DFT (PBEsol) run on beta′-TiCu₄, (001)-plane biaxial strain: +4.5%, cell clamped out of plane finished: density of states within about 0.2 eV of the Fermi level = 0.548 states/eV per atom, energy relative to the unstrained cell = 43.38 meV/atom, mean in-plane stress, positive in tension = 11.73 GPa
optB86b-vdW run on URuAl₅ in P4/mmm, no. 123 (remark: not the ground state) finished: density of states within about 0.2 eV of the Fermi level = 0.862 states/eV per atom, spin polarisation near the Fermi level = 13.57 %, largest spin moment on one atom = 1.497 μB
r2SCAN meta-GGA run on MnPtSi2 in P21, spins ferromagnetic finished: density of states within about 0.2 eV of the Fermi level = 0.423 states/eV per atom, spin polarisation near the Fermi level = -16.88 %, largest spin moment on one atom = 2.374 μB
rev-vdW-DF2 run on Pt₂Se₃ in R3̄m, no. 166, (0001)-plane biaxial strain: -3%, cell clamped out of plane finished: density of states within about 0.2 eV of the Fermi level = 0.289 states/eV per atom, energy relative to the unstrained cell = 27.75 meV/atom, mean in-plane stress, positive in tension = -7.700 GPa
DFT (PBEsol) run on HfPdAg in I4mm, no. 107, uniaxial [110] strain of -1% finished: density of states within about 0.2 eV of the Fermi level = 0.377 states/eV per atom, mean Fermi velocity = 5.230 10⁵ m/s, energy relative to the unstrained cell = 1.376 meV/atom, uniaxial stress, positive in tension = -2.517 GPa
rMS-RPBEl run on Bi2S2Te in I4/mmm finished: density of states within about 0.2 eV of the Fermi level = 0.371 states/eV per atom
DFT (PBEsol) run on U₃RuRh₂Sn₃ in P6̄, no. 174 finished: density of states within about 0.2 eV of the Fermi level = 1.823 states/eV per atom, spin polarisation near the Fermi level = 85.65 %, largest spin moment on one atom = 1.840 μB
r2SCAN+rVV10 run on Cu5Pd in P4/mmm finished: density of states within about 0.2 eV of the Fermi level = 0.327 states/eV per atom